Simulation summary

Calculations on FeMnB₂ [Pmn2₁] with PET-OMat-S (machine-learned potential) yield a bulk modulus of 243 GPa. With EAM (force field), we obtain for CoNiAg₂Cu₄ [P4/mmm] ((1,1) superlattice) (remark: not the ground state) a bulk modulus of 118 GPa.